r2SCAN meta-GGA gives Hf2TiZrO8 [No. 82] (remark: doubtful: the cell and its end members may not have kept one structure) a mixing energy relative to Hf3ZrO8 and Ti3ZrO8 in the I-42m structure of -28.79 meV atom⁻¹.